First-principles data

When monoclinic Cu₃AgCd₂I₈ [C2] is calculated with PBEsol, the harmonic average of the effective mass of holes over crystal directions is 0.551 m_e and the mixing energy relative to Ag₂CdI₄ and Cu₂CdI₄ in the I4̄2m structure is 1.764 meV per atom.
We ran r2SCAN+SOC on a substitutional Na impurity at the Nb site (Na_Nb) in cubic BaNbO₃ (1 out of 8) (remark: doubtful) and found that its substitution energy is 0.27 eV.